With DFT-r2SCAN, we obtain for Cs2ZrO(P2O7) (Pnma) a formation energy from the elements of -2.71 eV atom⁻¹. Calculations on rock-salt ScN (Fm-3m) with r²SCAN+rVV10 yield a net spin moment of 0.00 Bohr magnetons per atom. With DFT-r2SCAN, we obtain for the (10-14) surface of Sc2N (R-3m) a work function φ of 2.69 eV. With DFT-r2SCAN, we obtain for Cd3SiO5 (P4/nmm) a static dielectric constant of 15.9. Calculations on Sr2CaWO6 (P21/c) with HSE06 with spin-orbit coupling where it matters, at 300 K yield a HSE06 electron DOS mass of 1.21 m_e. Calculations on Pt11PS24 (R-3) with rev-vdW-DF2 yield a volumetric mass density of 7.43 g cm⁻³, an energy relative to the most stable decomposition products of 9 meV per atom and an electronic DOS g(E_F) of 0.31 per eV per atom. Calculations on SmBiS3 (Pnma) with r²SCAN+rVV10 yield a bulk modulus B of 58 GPa. With DFT-HSE06, we obtain for SrAs2O6 (P-31m) a computed min. direct gap of 5.87 eV. Calculations on the boron interstitial in V4C (I41/amd) with DFT-r2SCAN yield a binding energy for single-B insertion of -0.19 eV, a volume change on inserting one B atom of 5.4 Å3 and a change in the cell's net magnetic moment due to a single boron interstitial of 0.00 μB. With BEEF-vdW, on RPBE's structures, we obtain for a (010)-oriented surface of RhRuS4 (P21/c) a H adsorption energy (BEEF-vdW) of -0.30 eV, a S adsorption energy (BEEF-vdW) of 0.02 eV and a hydrogen adsorption energy minus sulfur adsorption energy with the BEEF-vdW functional of -0.32 eV. Calculations on CaBi16Ni7O48 (C2/m) with r²SCAN+U yield a G-modulus of 64 GPa and an elastic modulus (E) of 168 GPa. Calculations on a (01-11)-oriented surface of Hf2TiN3 (P-3m1) with DFT-r2SCAN yield a work function φ of 3.31 eV. With DFT-r2SCAN, we obtain for the (11-1) surface of BaScF5 (C2/c) a surface energy σ of 0.39 J/m2. Calculations on the zinc interstitial in Sc6IrO12 (R-3) with DFT-r2SCAN yield a binding energy for single-Zn insertion of 0.73 eV, an insertion voltage V_ins (one Zn atom added) of 0.36 V, a volume change on inserting one Zn atom of 7.2 Å3 and a change in the cell's net magnetic moment due to a single zinc interstitial of 0.00 μB. With r²SCAN+U, we obtain for ScWO4 (P-1) a volumetric mass density of 6.97 g cm⁻³. Calculations on Li3In (Fm-3m) with r²SCAN+rVV10 yield a volume of 18.1 Å3/atom. Calculations on WMo3Se8 (P-6m2) with r²SCAN+rVV10 yield a computed min. direct gap of 1.37 eV. Calculations on a (100)-oriented surface of Zr2TcTl (Fm-3m) with DFT-r2SCAN yield a surface energy σ of 1.15 J/m2. With r²SCAN+rVV10, we obtain for Y2Te5 (Cmcm) a volume of 29.6 Å3/atom. Calculations on a (112)-oriented surface of Al4GeSb2Se (I-42m) with r²SCAN+rVV10 (remark: may be polar) yield a surface energy σ of 0.85 J/m2. Calculations on Mg7Au2In (I4/mmm) with DFT-r2SCAN yield a volumetric mass density of 5.19 g cm⁻³, an energy relative to the most stable decomposition products of 26 meV per atom, a cohesive energy E_c of 2.47 eV atom⁻¹ and an electronic DOS g(E_F) of 0.33 per eV per atom. With DFT-HSE06, we obtain for Al5O3N3 (Pmm2) a computed energy band gap of 5.04 eV. Calculations on Hf24MnSi15 (Imm2) with DFT-PBEsol yield a bulk modulus B of 150 GPa. With DFT-r2SCAN, we obtain for a (110)-oriented surface of HfTiAs (I4/mmm) a surface energy σ of 1.84 J/m2.